Computed values

crystal, space group, theory, calculated largest energy gap near the Fermi level [eV], calculated electronic gap between occupied and empty levels [eV]
Li2MgZrSe4, P2/m, TASK, 1.331, 1.331
CoTeBr, Cm, hybrid DFT (HSE06), 1.684, 1.684